Task: estimate the GGA-PBEsol result for the band of the O-H stretch of OH bonded to Ga and In (2 modes per cell) at the reacting site before the step O-H* + AlMe3 → O-AlMe2* + CH4 on amorphous InGaZnO$_{4}$ surface model (OH coverage = 6.9 nm⁻²) (lateral cell size 1.2 nm²) (remark: such values missed their lab check in r2SCAN+rVV10; one small patch, and a learned potential made the glass).
Answer: mean harmonic wavenumber weighted by IR intensity 3684 cm⁻¹

Task: estimate the HSE result for an interstitial ruthenium atom in 4H-silicon carbide (P6$_{3}$mc) (net spin moment: 1 μB for charge -1, 0 μB for charge -2) (remark: such energies were too low in their lab check).
Answer: vertical optical emission energy, conduction band to defect, charge -1 before capture 0.11 eV, vertical absorption energy for exciting an electron from the defect at charge -2 to the conduction band 1.20 eV, vertical emission energy for radiative hole capture at charge state -2 1.94 eV and E$_{abs}$ for hole photoemission to the valence band from q = -1 (vertical) 3.03 eV

Q: What does r2SCAN+rVV10//rev-vdW-DF2 give for the elementary step H$_{2}$O$_{2}$* → OOH* + H* on the Rh(111) surface precovered by 2.5 Me-amd nm⁻² (1.57 nm² cell, Me-amd: N,N'-dimethylacetamidinate) (remark: the same calculation in rev-vdW-DF2 missed its lab check on clean surfaces' barriers; any barrier to entering the layer is left out; the slab's lower magnetic state isn't used; a reactant or product has no intact minimum)?
A: The transition-state energy relative to the gas-phase reactant is -0.48 eV.

Task: estimate the r²SCAN result for cobalt on the gallium site in beta-gallium oxide (C2/m) (6-fold O-coordinated Ga site, mean distance 2.00 Å, total magnetic moment 0 μB for q = 0 and 1 μB for q = -1, metastable configuration for q = -1) (remark: the spin is unsure; a lower electronic state was found; a real capture probably passes through an excited state; the host also self-traps holes; such barriers missed their lab check, and real ones can be far lower).
Answer: classical activation energy for hole capture at charge -1, from the CC diagram 0.65 eV

Q: What does transition-state theory on HSE06-D3(BJ)//r2SCAN+rVV10 with a ωB97M-V cluster correction give for the reaction Si-H* + Al(NMe2)3 → Si-Al(NMe2)2* + HNMe2 (ligand exchange on a hydrogen-ended surface) on Si(100)-(2×1), with one H on each dimer atom (1.18 nm² cell) (remark: not checked against measurements)?
A: The log10(k$_{f}$/s⁻¹) at 100 °C starting from the adsorbed pre-reaction complex is 0.4, the log10(k$_{f}$/s⁻¹) at 200 °C starting from the adsorbed pre-reaction complex is 3.0, the log10(k$_{f}$/s⁻¹) at 300 °C starting from the adsorbed pre-reaction complex is 4.8 and the log10(k$_{f}$/s⁻¹) at 400 °C starting from the adsorbed pre-reaction complex is 6.0.

Q: What does rev-vdW-DF2 give for Ta(CH$_{3}$O)$_{4}$(NH$_{2}$) adsorbed on the N-terminated (10$\bar{1}$1) surface of ε-TaN (remark: this method missed its lab check; a bond is so stretched that an adsorbate may be little more than its pieces; some starts fell apart, so it may be short-lived)?
A: The formation energy relative to Ta(s), CH$_{4}$(g), H$_{2}$O(g), NH$_{3}$(g) and H$_{2}$(g) is -3.42 eV.

Q: What does LAK on r2SCAN geometries give for an O atom (bonded to 3 In and 1 Ga; 2.42 Å from the defect) at an O vacancy (charge +2; the missing O was bonded to 2 In and 2 Ga; nearest metals Ga at 2.3 Å, Ga at 2.3 Å, In at 2.4 Å, In at 2.4 Å and In at 3.6 Å) in amorphous ternary oxide containing indium and gallium in a mole ratio of 2 to 1 (remark: such values missed their lab check; a learned potential made the glass)?
A: The C_Q (e²qQ/h) of ¹⁷O is -2.76 MHz.

Task: estimate the r2SCAN on HSE06 geometries result for a vacancy–magnesium defect pair (Vac$_{O}$–Mg$_{Hf}$) in ferroelectric orthorhombic hafnium oxide (charge -1, spin 1/2, on the O site with 3 Hf at a mean 2.10 Å, about C1 symmetry, nucleus: O with 2 Hf at 2.00 to 2.08 Å and 1 Mg at 2.12 Å, 3.18 Å from the atom with the most spin) (remark: the electron may be partly the host's own; in a test radical the isotropic part was over 25% off the all-electron value).
Answer: a$_{iso}$(¹⁷O) -24.6 MHz and ¹⁷O anisotropic hfi parameter (A∥ − a)/2 -3.47 MHz